Within DFT-LDA, Ta-substituted BaTiO3 perovskite (2 Ta replacing Ti, 1 Ba vacancy, 8-f.u. cell) (lowest-energy config. found, stress = 0, SG Cm, pseudocubic a ≤ b ≤ c) (remark: the same calculation in r2SCAN+rVV10 missed its lab check; the cell is polar, so this may be a frozen ferroelectric's response) is found to have an ω_soft (E ∥ a) of 163 cm^-1, a soft TO mode frequency for E ∥ b of 163 cm^-1, a c-axis soft-mode frequency of 126 cm^-1, a soft-mode fraction of the ionic dielectric constant along a of 0.20, a soft-mode fraction of the ionic dielectric constant along b of 0.20 and a soft-mode dielectric strength normalised to the sum over all polar phonons (E ∥ c) of 0.13.
the Ruddlesden–Popper (RP) compound Sr2ZrO4 ((001) film, 0% epitaxial strain, P42/ncm phase, ideal RP cell axes, a ≤ b) was studied in r²SCAN+rVV10 (remark: this method missed its lab check; r2SCAN+rVV10 missed a lab check of how strain shifts anatase's soft mode), where its ω_soft (E ∥ a) equals 144 cm^-1, its soft TO mode frequency for E ∥ b equals 144 cm^-1, its c-axis soft-mode frequency equals 177 cm^-1, its soft-mode fraction of the ionic dielectric constant along a equals 0.23, its soft-mode fraction of the ionic dielectric constant along b equals 0.23 and its soft-mode dielectric strength normalised to the sum over all polar phonons (E ∥ c) equals 0.29.
Within r²SCAN+rVV10, Ruddlesden-Popper Ca3Ti2O7 (stress-free, space group Cmc21, the ideal Ruddlesden-Popper cell's axes a ≤ b) (remark: this method missed its lab check; the cell is polar, so this may be a frozen ferroelectric's response) is found to have an ω_soft (E ∥ a) of 127 cm^-1, a soft TO mode frequency for E ∥ b of 127 cm^-1, a c-axis soft-mode frequency of 217 cm^-1, a soft-mode fraction of the ionic dielectric constant along a of 0.28, a soft-mode fraction of the ionic dielectric constant along b of 0.28 and a soft-mode dielectric strength normalised to the sum over all polar phonons (E ∥ c) of 0.24.
Within DFT-LDA, Ruddlesden-Popper Sr2TiO4 ((001) film at +0.5% biaxial strain, space group I4/mmm, the ideal Ruddlesden-Popper cell's axes a ≤ b) (remark: the same calculation in r2SCAN+rVV10 missed its lab check; r2SCAN+rVV10 missed a lab check of how strain shifts anatase's soft mode) is found to have an ω_soft (E ∥ a) of 124 cm^-1, a soft TO mode frequency for E ∥ b of 124 cm^-1, a c-axis soft-mode frequency of 224 cm^-1, a soft-mode fraction of the ionic dielectric constant along a of 0.80, a soft-mode fraction of the ionic dielectric constant along b of 0.80 and a soft-mode dielectric strength normalised to the sum over all polar phonons (E ∥ c) of 0.31.
Within DFT-LDA, a MgO/CaO superlattice (rock salt, (110) orientation) (2 and 2 cation planes in turn, stress-free, space group Pmmn, pseudocubic axes a ≤ b) (remark: the same calculation in r2SCAN+rVV10 missed its lab check) is found to have an ω_soft (E ∥ a) of 277 cm^-1, a soft TO mode frequency for E ∥ b of 277 cm^-1, a c-axis soft-mode frequency of 138 cm^-1, a soft-mode fraction of the ionic dielectric constant along a of 0.32, a soft-mode fraction of the ionic dielectric constant along b of 0.32 and a soft-mode dielectric strength normalised to the sum over all polar phonons (E ∥ c) of 0.91.
Within DFT-LDA, an anatase TiO2 supercell of 16 formula units with 2 Ti replaced by Gd and 1 O vacancy (most stable arrangement identified, P1 cell fully relaxed at 0 GPa, ideal anatase axis convention with a ≤ b) (remark: the same calculation in r2SCAN+rVV10 missed its lab check; the anatase cell is probably only metastable; the cell is polar, so this may be a frozen ferroelectric's response) is found to have an ω_soft (E ∥ a) of 253 cm^-1, a soft TO mode frequency for E ∥ b of 48 cm^-1, a c-axis soft-mode frequency of 358 cm^-1, a soft-mode fraction of the ionic dielectric constant along a of 0.19, a soft-mode fraction of the ionic dielectric constant along b of 0.10 and a soft-mode dielectric strength normalised to the sum over all polar phonons (E ∥ c) of 0.20.
rutile TiO2 with 2 Al_Ti and 1 V_O per 12-f.u. cell (zero-stress geometry in Pm, lowest-energy atomic arrangement found, directions of the perfect rutile cell, taking a ≤ b) was studied in r²SCAN+rVV10 (remark: this method missed its lab check; the cell is polar, so this may be a frozen ferroelectric's response; undoped rutile TiO2 comes out much too soft), where its ω_soft (E ∥ a) equals 97 cm^-1, its soft TO mode frequency for E ∥ b equals 97 cm^-1, its c-axis soft-mode frequency equals 74 cm^-1, its soft-mode fraction of the ionic dielectric constant along a equals 0.22, its soft-mode fraction of the ionic dielectric constant along b equals 0.22 and its soft-mode dielectric strength normalised to the sum over all polar phonons (E ∥ c) equals 0.37.
rutile TiO2 (P42/mnm phase in a (001) film, misfit strain um = -3%, referred to ideal rutile axes a ≤ b) was studied in DFT (PBEsol) (remark: the same calculation in r2SCAN+rVV10 missed its lab check; r2SCAN+rVV10 missed a lab check of how strain shifts anatase's soft mode; undoped rutile TiO2 comes out much too soft), where its ω_soft (E ∥ a) equals 128 cm^-1, its soft TO mode frequency for E ∥ b equals 128 cm^-1, its c-axis soft-mode frequency equals 115 cm^-1, its soft-mode fraction of the ionic dielectric constant along a equals 0.96, its soft-mode fraction of the ionic dielectric constant along b equals 0.96 and its soft-mode dielectric strength normalised to the sum over all polar phonons (E ∥ c) equals 1.